| Compound | Case | Theory | Lower bound on the transition state's imaginary frequency [cm-1] |
|---|---|---|---|
| α-cristobalite SiO2(101) with 4.9 single silanols per nm² | reaction O-H* + SiF4 → O-SiF3* + HF (first ligand exchange), 1.63 nm² cell | r2SCAN+rVV10 | 231 |
| one-SH-one-H-per-dimer Ge(100)-(2×1) with all SH on the same side of the row | etch step (*Ge)2(*GeH)Ge(SH) + HF(g) + H2O(g) → (*Ge)2GeF(SH) + *GeH2 + H2O(g) (HF breaking the Ge-Ge dimer bond, with H2O as the proton's relay), initial-state site: d(Ge–S) = 2.26 Å, d(Ge–Ge) = 2.45, 2.46, 2.50 Å, cell area 1.28 nm² | r2SCAN+rVV10 | 107 |